First-principles data

According to DFT (PBE), Sb on the Ge site (Sb(Ge)) (site 2 of 4) in triclinic Si2GeN4 (No. 1) (1 out of 4) has a cell parameter a of 5.840 Å, a b lattice parameter of 8.080 Å, a lattice parameter c of 8.062 Å, a ⟨d_NN⟩ (dopant site, 4-fold coordination) of 2.067 Å and an atomic volume change ΔΩ/Ω_0 of 2.833 %.
According to PET-OMat-S (machine-learned potential), WMoGe2Si2 (C2/m) has a B_0 of 183 GPa.
According to PBE0@PBE, cubic Sr4Te3Se (No. 221) has a calculated band gap of 3.22 eV.
According to PET-MAD-S 1.6+D3(BJ) (machine-learned potential), the monoclinic InGa2Al2As5 (010) surface (No. 8) (4.1 Å thick) has a specific surface energy of 0.71 J/m².
At the r²SCAN+rVV10 level, the hcp elemental cadmium (10-10) surface (No. 194) (7.6 Å thick) (remark: doubtful: it includes the strain energy of another functional's geometry) shows a specific surface energy of 0.62 J/m². Measurements on Cd (phase not stated) find a mean surface energy of 0.67 J/m² (573 K).
At the DFT (PBEsol) level, a (100) film of indium monobismuthide (with a thickness of about 12 Å) (remark: doubtful) shows an electronic DOS in a window of about ±0.2 eV centered on the Fermi energy of 0.537 states/eV per atom.
At the DFT (PBE) level, Ti2CoNiSi8 (Cmmm) shows an electronic DOS in a window of about ±0.4 eV centered on the Fermi energy of 0.380 states/eV per atom.
According to GLLB-SC, trigonal SnGe2SeTe2 (No. 156) has an average electron effective mass of 0.27 m₀.
At the DFT (r2SCAN) level, a neutral Y-site vacancy (V(Y)) in trigonal YIn2N3 (No. 164) (periodic cell with 24 atoms) shows a calculated maximum bandgap in the neighbourhood of the Fermi energy of 0.879 eV and a calculated occupied-unoccupied gap of 0.000 eV.
At the hybrid DFT (HSE06) level, rhombohedral Sr2LaRuO6 (No. 148) (remark: not the ground state) shows a calculated maximum bandgap in the neighbourhood of the Fermi energy of 2.328 eV, a calculated occupied-unoccupied gap of 2.328 eV and a largest local spin magnetic moment μ_spin of 2.213 Bohr magnetons.
At the MACE-MPA-0 (machine-learned potential) level, the monoclinic Pb6S5Se (100) surface (No. 12) (12.8 Å thick) shows a specific surface energy of 0.23 J/m².
According to MACE-MPA-0 (machine-learned potential), monoclinic PdNi5 (No. 10) has a Voigt–Reuss–Hill shear modulus of 86.10 GPa, a Hill-averaged Young's modulus of 226.2 GPa, a Poisson's ratio (Hill) of 0.314, a longitudinal sound velocity v_l (polycrystalline) of 5.808 km/s, a S-wave velocity of the polycrystalline material of 3.025 km/s and a Debye temperature Θ_D from the average sound velocity of 443.1 K.